DFT results

Formula & Space group & Case & Functional & Remark & Result \\
\hline
Ni3Te2Se4 & C2/m & (010) surface, 5.5 Å film & DFT-r2SCAN & - & mean distance to the nearest neighbour 2.341 Å; distance between the film's outermost nuclei 3.800 Å; shortest distance between two atoms 2.253 Å \\
HfNi$_2$Si$_2$ & I4/mmm & Li substituting for Si, 25% Li-doped & r²SCAN+rVV10 & - & density of states within about 0.4 eV of the Fermi level 0.605 states/eV per atom \\
black phosphorus (P) & - & - & r²SCAN+rVV10 & - & density of states within about 0.4 eV of the Fermi level 0.038 states/eV per atom \\
Ti$_2$Co$_3$Ga & P-3m1 & - & DFT-PBEsol & - & volume 12.2 Å³/atom \\
cesium strontium fluoride (CsSrF$_3$) & P4/mbm & neutral interstitial Cs, 30-atom supercell, referenced to the pure elements & vdW-DF2 & doubtful: it includes the strain energy of another functional's geometry & defect formation energy 4.91 eV \\
ZrTiSi & P31m & neutral Zr vacancy, 27-atom cell & LAK & - & density of states within about 0.4 eV of the Fermi level 0.721 states/eV per atom \\
Ni$_7$GaAs$_2$ & I4/mmm & Al substituting for As, substituted fraction x = 1/10 & DFT-PBEsol & - & substitution energy 0.41 eV \\
silica (SiO$_2$) & Pmma & neutral vacant O site (site 1 of 4), silicon-rich, 36 atoms/cell & MACE-MPA-0 (machine-learned potential) & - & defect formation energy 1.99 eV \\
MoRhPt & I4mm & neutral Rh antisite on the Pt site, 27-atom supercell, referenced to the pure elements & DFT-r2SCAN & - & defect formation energy 0.23 eV \\
HfZr5Ru4 & P4/mmm & (110) surface, 6.9 Å film & MACE-MPA-0 (machine-learned potential) & - & surface energy 1.80 J/m2 \\
Zr$_5$Ru$_4$Cu & P4/mmm & (110) facet, d$_{slab}$ = 9.1 Å & WC & - & work function 3.71 eV \\
FeRh$_4$ZnIn$_2$ & P4/mmm & neutral vacant In site (site 1 of 2), 32-atom supercell, referenced to the pure elements & r²SCAN+rVV10 & doubtful: it includes the strain energy of another functional's geometry & defect formation energy 3.50 eV \\